RPBE on rescaled r2SCAN geometries run on Mo in Im-3m, interstitial oxygen (O_i) diffusion (remark: the same calculation in r2SCAN missed its lab check on diffusivities; in at least one functional the barrier is too small to resolve) finished: migration barrier for 3D diffusion without ZPE correction = -0.05 eV, energy barrier to diffusion in 3D with zero-point vibrational energy from r2SCAN = -0.02 eV
RPBE on rescaled r2SCAN geometries run on TiN in Fm-3m, I migration by the interstitial mechanism, at rest I takes a site of N and pushes that atom out (remark: not checked against measurements; the small cell strains the interstitial, raising its energy; the small cell strains the saddle, raising its energy; a lower path may have been missed) finished: migration barrier for 3D diffusion without ZPE correction = 3.58 eV, energy barrier to diffusion in 3D with zero-point vibrational energy from r2SCAN = 3.57 eV
RPBE on rescaled r2SCAN geometries run on Ir in Fm-3m, interstitial helium (He_i) diffusion (remark: not checked against measurements) finished: migration barrier for 3D diffusion without ZPE correction = 0.16 eV, energy barrier to diffusion in 3D with zero-point vibrational energy from r2SCAN = 0.14 eV
DFT-r2SCAN run on TiSi2 in Fddd, interstitial fluorine (F_i) diffusion (remark: not checked against measurements) finished: migration barrier for 3D diffusion without ZPE correction = 0.57 eV, Em (3D diffusion, with ZPE) = 0.57 eV
RPBE on rescaled r2SCAN geometries run on Al2Au in Fm-3m, interstitial hydrogen (H_i) diffusion (remark: not checked against measurements) finished: migration barrier for 3D diffusion without ZPE correction = 0.09 eV, energy barrier to diffusion in 3D with zero-point vibrational energy from r2SCAN = 0.04 eV
PBEsol on rescaled r2SCAN geometries run on OsAl in Pm-3m, B migration by the interstitial mechanism (remark: not checked against measurements) finished: migration barrier for 3D diffusion without ZPE correction = 1.76 eV, energy barrier to diffusion in 3D with zero-point vibrational energy from r2SCAN = 1.71 eV
DFT-r2SCAN run on AlCo in Pm-3m, interstitial carbon (C_i) diffusion (remark: not checked against measurements; run without spin, though r2SCAN would give the crystal moments) finished: migration barrier for 3D diffusion without ZPE correction = 0.69 eV, Em (3D diffusion, with ZPE) = 0.66 eV
RPBE on rescaled r2SCAN geometries run on AlNi in Pm-3m, interstitial phosphorus (P_i) diffusion (remark: not checked against measurements) finished: migration barrier for 3D diffusion without ZPE correction = 0.22 eV, energy barrier to diffusion in 3D with zero-point vibrational energy from r2SCAN = 0.20 eV